Calculated properties

At the HSE06 on r2SCAN geometries level, an O atom (bonded to 3 In at 2.04 Å) in amorphous In-Ga oxide (In:Ga = 3:1) (defect-free, quenched sample 1) (remark: such values missed their lab check; a learned potential made the glass) shows a nuclear quadrupole coupling constant C_Q of ¹⁷O of 5.01 MHz.
At the HSE06 on r2SCAN geometries level, an O atom (bonded to 1 In and 2 Ga; 3.96 Å from the defect) at an O vacancy holding one H (charge +1; as H on metal; the missing O was bonded to 1 In, 1 Ga and 1 Zn; nearest metals Zn at 1.8 Å, In at 2.0 Å, Ga at 2.8 Å, Zn at 3.0 Å and Zn at 3.3 Å) in amorphous InGaZnO4 of low density (5.24 g/cm³) (remark: such values missed their lab check; a learned potential made the glass; the structure isn't a minimum in HSE06) shows a nuclear quadrupole coupling constant C_Q of ¹⁷O of 6.15 MHz.
According to LAK on r2SCAN geometries, an O atom (bonded to 1 In and 2 Zn; to 2 In and 1 Zn without the defect; 3.91 Å from the defect) at an O vacancy holding one H (charge -1; as H on metal; the missing O was bonded to 1 In, 1 Ga and 1 Zn; nearest metals Ga at 1.8 Å, Zn at 2.0 Å, In at 2.5 Å, Zn at 3.0 Å and Zn at 3.3 Å) in amorphous In-Ga-Zn-O (In:Ga:Zn = 2:1:2) (remark: such values missed their lab check; a learned potential made the glass; it may ionize in a larger cell; metals trap two of the electrons, and in HSE06 such forms are almost never as stable as charge +1; includes a lasting rearrangement of the glass) has a nuclear quadrupole coupling constant C_Q of ¹⁷O of 3.52 MHz.
According to HSE06 on r2SCAN geometries, an O atom (bonded to 3 In and 1 Zn at 2.13 to 2.19 Å) in amorphous In-Zn mixed oxide with a molar In-to-Zn ratio of 1:1 (defect-free, quenched sample 1) (remark: such values missed their lab check; a learned potential made the glass) has a nuclear quadrupole coupling constant C_Q of ¹⁷O of 3.13 MHz.